[DFT (PBEsol)] delta-TiH2 (Fm-3m): electronic density of states near the Fermi level (within about 0.4 eV) = 0.456 states/eV per atom
[DFT (PBE)] Mg3ZnN (R-3m) (remark: doubtful): electronic density of states near the Fermi level (within about 0.4 eV) = 0.294 states/eV per atom
[RPBE] FeCoNi2B4 (Pm), Al substituting for Fe, 1 in 4: electronic density of states near the Fermi level (within about 0.4 eV) = 0.426 states/eV per atom
[DFT (PBEsol)] TiNbSi₄ (F222), point defect V_Si⁰ (10-fold site), supercell size: 36 atoms: electronic density of states near the Fermi level (within about 0.4 eV) = 0.350 states/eV per atom
[DFT (PBE)] Ta₄CN₃ (Fmm2): electronic density of states near the Fermi level (within about 0.4 eV) = 0.335 states/eV per atom
[DFT (PBE)] Sn₂Cu₅Te₇ (C2): electronic density of states near the Fermi level (within about 0.4 eV) = 0.269 states/eV per atom
[MS2] Pt₂CuAl (P4/mmm): electronic density of states near the Fermi level (within about 0.4 eV) = 0.205 states/eV per atom
[DFT (PBEsol)] orthorhombic PtSi (Pnma), point defect V_Pt⁰, supercell size: 32 atoms: electronic density of states near the Fermi level (within about 0.4 eV) = 0.246 states/eV per atom